Formula  Symmetry  System  Method  N(E) within ~0.2 eV of E_F [states/eV per atom]  Spin polarisation near the Fermi level [%]  max. atomic spin moment m_s [Bohr magnetons]
monoclinic FeCoNi intermetallic  C2/m, No. 12  (100) slab, 18.1 Å thick film  DFT (PBEsol)  0.902  -60.47  2.713